Calculations on TbCuPb [P63mc] with r²SCAN yield an intensity reflection coefficient at 450 nm of 49 %, an intensity reflection coefficient at 550 nm of 56 %, an intensity reflection coefficient at 633 nm of 59 % and an intensity reflection coefficient at 650 nm of 59 %.